DFT results

Crystal, Space group, System, Method, Remark, Result
Mg2Pd3Sn3, No. 193, "(10-11) surface plane, t_film = 10.9 Å", BEEF-vdW, -, workfunction 4.37 eV
FrSnBr3, No. 221, "Al at the Sn position, dopant: Al, 25%", LDA, doubtful, total spin magnetic moment of the cell 0.003 Bohr magnetons; largest on-site spin moment 0.001 Bohr magnetons
Y6Zn5Sn, No. 12, "Ni at the Zn position (site 2 of 3), 1-in-10 replacement", optB86b-vdW, -, electronic density of states near the Fermi level (within about 0.4 eV) 0.775 states/eV per atom
NaLaNiWO6, P21/m, -, r²SCAN, -, largest on-site spin moment 1.684 Bohr magnetons